{"formula": "AcSc(BO₃)₂", "sg": "R3̄", "xc": "r2SCAN", "electron density of states mass [m_e]": 5.2, "effective density of conduction states at 300 K [per cm³]": 3e+20, "distance to the next conduction band [eV]": 0.24, "hole mass [m_e]": 5.0, "hole density of states mass [m_e]": 7.8, "effective density of valence states at 300 K [per cm³]": 5.5e+20}
{"formula": "Fe2CoSi", "sg": "P4mm", "xc": "r2SCAN", "plasma frequency [eV]": 3.52, "rms Fermi velocity [×10⁵ m/s]": 4.31, "resistivity times mean free path [×10⁻¹⁶ Ω m²]": 17.8, "lowest plasma frequency [eV]": 0.78, "highest plasma frequency [eV]": 4.27, "resistivity times mean free path along best axis [×10⁻¹⁶ Ω m²]": 12.1}
{"formula": "Y₄Co₂Pd intermetallic", "sg": "Cm", "xc": "r2SCAN", "mean Bader charge (Y) [e]": 1.38, "mean Bader charge (Co) [e]": -1.80, "mean Bader charge (Pd) [e]": -1.94}
{"formula": "Pd₅Pt intermetallic", "sg": "Cmmm", "xc": "r2SCAN", "volume [Å³ per atom]": 15}
{"formula": "Cs2PdBrCl5", "sg": "I4mm", "xc": "r2SCAN + spin-orbit coupling", "valence spin splitting [meV]": 0.00, "conduction spin splitting [meV]": 0.00}
{"formula": "cesium ytterbium telluride CsYbTe₄", "sg": "P4/nbm", "xc": "r2SCAN+rVV10", "log moment slope with log volume": -0.26, "hydrostatic bulk modulus [GPa]": 28.5}
{"formula": "hafnium palladium arsenide HfPdAs", "sg": "I4/mmm", "xc": "r2SCAN", "interband ε2 (3 eV)": 13, "interband ε2 (5 eV)": 10}
{"formula": "Ni₂MnGa intermetallic", "sg": "I4/mmm", "xc": "r2SCAN", "wavelength (dip in reflectance) [nm]": 610, "reflectance (dip in reflectance) [%]": 45}
{"formula": "Ti2RhGa", "sg": "P4/mmm", "xc": "r2SCAN", "formation energy [eV per atom]": -0.6}
{"formula": "cubic double perovskite Cs₂KInCl₆", "xc": "r2SCAN+rVV10", "gap slope with pressure [meV/GPa]": 152, "computed gap slope with log volume [eV]": -3.43, "computed least direct gap slope with log volume [eV]": -3.43, "hydrostatic bulk modulus [GPa]": 22.5}
{"formula": "Sc3Ag2Zn4", "sg": "C2/m", "xc": "r2SCAN", "absorption of a small sphere in water (400 to 700 nm) [μm²/μm³]": 25, "absorption of a small sphere in water (700 to 1350 nm) [μm²/μm³]": 5.9}
{"formula": "magnesium gallium aluminum germanide MgGaAlGe", "sg": "R3m", "xc": "r2SCAN", "reflectance (450 nm) [%]": 51, "reflectance (550 nm) [%]": 45, "reflectance (633 nm) [%]": 47, "reflectance (650 nm) [%]": 48}
{"formula": "thorium neptunium sulfide ThNpS₃", "sg": "Pnma", "xc": "HSE06", "computed least direct gap [eV]": 0.71}
{"formula": "TlCdVCl6", "sg": "C2/c", "xc": "r2SCAN+U+rVV10", "distance to the next valence band of its spin [eV]": 0.00}
{"formula": "lanthanum yttrium actinium selenide LaY₂AcSe₄", "sg": "P2/m", "xc": "r2SCAN+rVV10", "interband ε2 (0.5 eV)": 38, "interband ε2 (0.75 eV)": 10, "interband ε2 (1 eV)": 3.9, "interband ε2 (1.25 eV)": 2.7, "interband ε2 (1.5 eV)": 2.3, "interband ε2 (2 eV)": 2.4}
{"formula": "LuOF", "sg": "P21/c", "xc": "r2SCAN", "volume [Å³ per atom]": 13}